| compound | symmetry | case | functional | remark | result | measured |
|---|---|---|---|---|---|---|
| manganese bismuthide | P6₃/mmc | - | rev-vdW-DF2 | - | N(E) within ~0.2 eV of E_F 0.515 states/eV per atom; mean Fermi speed 5.199 10⁵ m/s; spin polarization near E_F 1.93 %; highest spin moment of any atom 3.434 Bohr magnetons | ordered moment 4 μB (low-temperature phase, NiAs type, for Mn, 10 K, neutron diffraction) |
| NiAsSe | P2₁3 | (001) slab, 8.8 Å film | r²SCAN | - | N(E) within ~0.2 eV of E_F 0.482 states/eV per atom | - |
| hafnium zirconium nitride HfZr₄N₅ | I4/m | (001) slab, 9.1 Å film | vdW-DF-C09 | doubtful | N(E) within ~0.2 eV of E_F 0.407 states/eV per atom | - |
| Ti-Mo compound TiMo | - | (001) thin film, about 10 Å thick ({211} on the underlying cubic axes) | GGA-PBEsol | - | N(E) within ~0.2 eV of E_F 1.338 states/eV per atom | - |
| ThCr2Si2-type SrCo₂P₂ | - | - | GGA-PBE | - | N(E) within ~0.2 eV of E_F 0.691 states/eV per atom; spin polarization near E_F 31.65 %; highest spin moment of any atom 0.329 Bohr magnetons | - |
| CSi7 | Cm | (010) surface, 9.1 Å film | r²SCAN | - | N(E) within ~0.2 eV of E_F 0.226 states/eV per atom | - |
| calcium gallium antimonide Ca₂GaSb | Amm2 | - | PBE+D4 | - | N(E) within ~0.2 eV of E_F 0.643 states/eV per atom; mean Fermi speed 3.545 10⁵ m/s | - |
| Ti-Mo compound TiMo₂ | P2₁/m | (010) slab, 8.8 Å film | GGA-PBE | - | N(E) within ~0.2 eV of E_F 1.078 states/eV per atom | - |